compound, system, method, remark, effective U of the defect [eV]
N on O's site in amorphous In-Zn oxide (In:Zn = 1:5), "at an O site originally bonded to Zn at 1.96 Å, Zn at 1.98 Å, Zn at 2.00 Å, In at 2.23 Å", HSE06 (relaxed in HSE06), "a learned potential made the glass; not checked against measurements, and a related check on crystals missed; one site in one model", 0.34